Computed values

Calculations on substitutional calcium on the silicon site (Ca_Si) in orthorhombic silicon carbodiimide nitride [Aea2, orthorhombic] with DD-RSH-CAM yield a nearest-neighbour Ca–N distance, charge state +4 of 2.43 Å, a Ca dopant offset from the lattice site at q = +4 of 3.56 Å, a nearest-neighbour Ca–N distance, charge state +1 of 2.31 Å, a Ca dopant offset from the lattice site at q = +1 of 1.13 Å, a nearest-neighbour Ca–N distance, charge state 0 of 2.24 Å and a Ca dopant offset from the lattice site at q = 0 of 1.11 Å.

With HSE06 hybrid DFT, we obtain for Ca on Al's site in ScAl7N8 [Cm] (an ordered alloy, on the 2a site with 4 N neighbours at a mean 1.91 Å) a nearest-neighbour Ca–N distance, charge state +1 of 2.16 Å, a Ca dopant offset from the lattice site at q = +1 of 0.11 Å, a nearest-neighbour Ca–N distance, charge state 0 of 2.17 Å, a Ca dopant offset from the lattice site at q = 0 of 0.10 Å, a nearest-neighbour Ca–N distance, charge state -1 of 2.19 Å and a Ca dopant offset from the lattice site at q = -1 of 0.02 Å.